compound; space group; functional; bulk modulus [GPa]
Pd3HfSe5; R3; DFT (PBEsol); 99
Ba2AlGa3O8; P1; MACE-MPA-0 (machine-learned potential); 74
Mg4ZnO5; C2/m; DFT (PBEsol); 166
SrAlGaPo4; I222; DFT (PBEsol); 27
In5N3As2; C2; DFT (PBEsol); 92
IrCuSn4; P4/mmm; PET-OMat-S (machine-learned potential); 81
Pd2PtAl3; P4/mmm; PET-OMat-S (machine-learned potential); 158
GaAlSe3; Cc; DFT (PBEsol); 32
Ba2SrPbTe2S2; P2/m; PET-MAD-S 1.6 (machine-learned potential); 39
Cs4Au3Ag; Pmm2; MACE-MPA-0 (machine-learned potential); 12
CsNaZnO2; C2/c; SevenNet-0 (machine-learned potential); 50
W2Rh3Zn; P4/mmm; DFT (PBEsol); 266